formula & system & functional & remark & result \\
\hline
near-interfacial O_i defect in an a-HfO2/a-InGa3Zn2O8 stack & 3.1 Å into the amorphous HfO2 from interface 1, bonded to 1 Hf + 2 O at charge +2, bonded to 4 Hf at charge -2 & TASK & one site in one model; includes a wider rearrangement of the stack; the defect moves or rebonds away from this site; not converged with the cell's size; its depth differs with its charge; the same calculation in HSE06 missed its lab check & ε(0/-2) − E_VBM, a-InGa3Zn2O8 1.13 eV \\
Ge-on-Ga substitutional defect near the amorphous Al2O3/amorphous InGa3Zn2O8 heterointerface & 0.6 Å into the amorphous InGa3Zn2O8 from interface 1, at a site bonded to 4 O & TASK & one site in one model; one charge is only metastable; the glass itself may hold the carrier; the same calculation in HSE06 missed its lab check & ε(+1/0) − E_VBM, a-InGa3Zn2O8 3.46 eV; ε(+1/-1) − E_VBM, a-InGa3Zn2O8 2.83 eV \\